rhombohedral GaPd3Ca2 (space group No. 166), slab: large by RPBE (remark: +0.11 eV and +0.12 eV on other faces) → RPBE adsorption energy of O relative to that of OH 0.54 eV
NaNdPt4 (space group F-43m) by RPBE → RPBE adsorption energy of O relative to that of OH 0.68 eV